Task: estimate the r2SCAN+rVV10 result for one Ti atom on a free-standing 1H-MoTe2 sheet with an O impurity on one Te site of the upper surface (saddle-point geometry for through-sheet diffusion).
Answer: deformation energy of the sheet 2.89 eV

Q: What does r2SCAN+rVV10 give for one Mo atom on defect-free freestanding single-layer 1H-MoSe2 (saddle-point geometry for through-sheet diffusion)?
A: The deformation energy of the sheet is 3.20 eV.